crystal  space group  case  method  result
Hg8Sb3O4F15  P-1  -  r2SCAN with independent particles and HSE06's gap, at 589 nm  birefringence at 589 nm, if that lies below the direct gap 0.358; refractive index at 589 nm, if that lies below the direct gap 1.97
Zr2Ni2InSb  P-4m2, #115  -  r2SCAN+rVV10  volume 18.8 Å³ per atom
HgF2  Fm-3m  -  r2SCAN with spin-orbit coupling  valley splitting of the valence edge in r2SCAN 0.000 meV
LiGeBr3  P63, #173  -  DD-r2SCANH with spin-orbit coupling  excess of the least direct gap over the band gap by DD-r2SCANH 0.29 eV
WAlB  Cmcm  -  r²SCAN  volume 11.5 Å³ per atom
CuZnRhO3  P3m1  temperature: 300  Boltzmann equation in PET-MAD, on a structure that the potential relaxed and DFT didn't  share of the lattice thermal conductivity that is tunnelling between modes at 300 K by the Boltzmann equation in a learned potential 0.0 %; share of the heat-carrying phonons' scattering that is by four-phonon collisions at 300 K by the Boltzmann equation in a learned potential 13 %; free path beyond which half of the heat is carried at 300 K by the Boltzmann equation in a learned potential 66.2 nm
Tl2HgSnTe4  I-42m, #121  -  r2SCAN+rVV10  formation energy -0.29 eV per atom
SrPdSn3  I4mm, #107  -  r²SCAN  density 6.94 g/cm³; energy above competing phases -18 meV/atom; cohesive energy 3.73 eV/atom; states at Fermi level 0.36 per eV per atom
cubic rubidium selenide  -  -  r²SCAN  calculated least direct gap 2.51 eV
BaZnAsP  P4/nmm, #129  -  r2SCAN+rVV10, from the optical spectrum  plasma energy of the free electrons 4.71 eV
YCuSn  P63mc  -  phonons alone in PBEsol, at 300 K  mean free path of electrons at 300 K 29.5 nm
Mg2RhIn2  I4/mmm, #139  -  r²SCAN  formation energy -0.28 eV per atom
SrAuN  Pnma, #62  -  r2SCAN+rVV10  formation energy -0.49 eV per atom
Ti4Mo3Zn  P4mm, #99  -  GGA-PBE  density 7.04 g/cm³; energy above competing phases -2 meV/atom; cohesive energy 5.28 eV/atom; states at Fermi level 1.19 per eV per atom
SrMgBiSb  P4/nmm  -  HSE06 with spin-orbit coupling  band gap by HSE06 with spin-orbit coupling 0.16 eV
Na5AgTe3  I-4m2, #119  -  GGA-PBEsol  calculated least direct gap 1.33 eV